Calculated properties

Y2IrIn (P4/mmm) by DFT-PBEsol (remark: without LO-TO splitting) → maximum zone-center phonon frequency (no LO-TO splitting) 187 cm^-1
AgNCO (P21/m), Co substituting for Ag, 1 in 8 by DSH → calculated widest gap in the density of states around EF 3.581 eV, calculated occupied-unoccupied gap 3.581 eV, M_tot per cell 2 Bohr magnetons, largest single-site spin moment (m_max) 2.126 Bohr magnetons
FeCo3Pd2 (11-20) (P3m1), slab thickness = 7.8 Å by DFT (LDA) → calculated Eg 0.00 eV
alpha-cristobalite germanium oxide (P41212), In substituting for Ge (In(Ge)), 1 in every 8 substituted by DFT (r2SCAN) → M_tot per cell 1 Bohr magnetons, largest single-site spin moment (m_max) 0.441 Bohr magnetons
MoCr, (010) film, about 11 Å thick ({110} on the underlying cubic axes), with Ti for the outermost Cr by DFT-PBEsol → WF 4.83 eV
Zr2TiSe6 (P-31m), 2D slab, 1 monolayer by r²SCAN+D3(BJ) → E_f -1.38 eV/atom
Y2Cu2GeSn (P3m1) by DFT (r2SCAN) → a-axis lattice constant 4.384 angstrom, c-axis length 7.270 angstrom, crystallographic density Dx 6.812 g/cc, ⟨dNN⟩ 2.697 angstrom, shortest nearest-neighbor distance 2.586 angstrom
samarium chromate(V) (I41/amd) by DFT-PBEsol → largest single-site spin moment (m_max) 5.184 Bohr magnetons
Na2HfI6 (R-3), 2D slab, 1 monolayer by DFT (LDA) (remark: doubtful: it includes the strain energy of another functional's geometry) → E_f -1.36 eV/atom
Ti2Ta4Nb (010) (P-1), slab thickness = 12.2 Å by PET-MAD-S 1.6 (machine-learned potential) → surface formation energy 2.55 J/m²
CoPtCu (I4mm), (110) surface, 11.3 Å film by N12 → DOS near EF (about ±0.2 eV) 1.022 states/eV per atom, spin polarisation near the Fermi level -65.69 %, largest single-site spin moment (m_max) 1.760 Bohr magnetons
Ba2SrS3 (010) (Immm), slab thickness = 9.3 Å by hybrid DFT (HSE06) → calculated Eg 3.22 eV
La2CoAg (P21/m) by DFT (r2SCAN) → a-axis lattice constant 5.844 angstrom, lattice parameter b 4.582 angstrom, c-axis length 8.083 angstrom, crystallographic density Dx 7.259 g/cc, ⟨dNN⟩ 2.705 angstrom, conventional unit cell angle β 110.0 degrees
RuRhCo (P3m1), neutral Rh-on-Ru antisite, 27-atom cell by DFT (r2SCAN) (remark: doubtful) → M_tot per cell 19.71 Bohr magnetons
Ag2InBSe4 (I-4) by DFT-PBEsol → directionally averaged hole effective mass (harmonic mean) 0.611 m_0
Nb4Rh5As5 (C2), Fe substituting for Rh (Fe(Rh)) (7-fold site), 1 in every 10 substituted by DD-RSH-CAM → calculated widest gap in the density of states around EF 0.282 eV, calculated occupied-unoccupied gap 0.282 eV, M_tot per cell 1 Bohr magnetons, largest single-site spin moment (m_max) 3.050 Bohr magnetons
Ti4Co7Ge6 (Im-3m), Ga substituting for Ge (Ga(Ge)), 1 in every 12 substituted by r²SCAN+rVV10 (remark: doubtful: it includes the strain energy of another functional's geometry) → substitution energy 0.10 eV
TaRh2Ni (100) (I4/mmm), slab thickness = 3.9 Å by DFT-PBEsol → WF 4.79 eV
BaMgCu (P4/nmm) by PET-OMat-S (machine-learned potential) → polycrystalline shear modulus in the Voigt-Reuss-Hill approximation 10.12 GPa, isotropic Young's modulus in the Voigt–Reuss–Hill (VRH) scheme 26.02 GPa, C11 39.06 GPa, C12 17.80 GPa, C13 12.65 GPa, C33 24.56 GPa
La2Pt4GeSi3 (P-4m2), neutral antisite La on the Pt sublattice (La(Pt)) (site 1 of 3), supercell of 30 atoms by DFT-PBEsol → DOS near EF (about ±0.4 eV) 0.453 states/eV per atom
In2HfCl2Br4 (110) (C2/m), slab thickness = 11.7 Å by DFT-PBEsol → E_vac − E_CBM 3.75 eV
CrTi2Te4 (C2/m) by DFT (LDA) → magnetization M 0.43 μB/atom
Pd6AlSn2 (P-62m), Zn substituting for Sn (Zn(Sn)), 16.7% Zn-doped by DFT-PBEsol → DOS near EF (about ±0.4 eV) 0.411 states/eV per atom
V2Au3 (P4/nmm), In substituting for Au (site 2 of 3), 1 in 24 by DFT-PBEsol (remark: not the ground state; doubtful: the cells may be in different spin or electronic states, so their differences needn't come from the stated change) → DOS near EF (about ±0.4 eV) 0.902 states/eV per atom, spin polarisation near the Fermi level 30.59 %, M_tot per cell 8.233 Bohr magnetons, largest single-site spin moment (m_max) 1.788 Bohr magnetons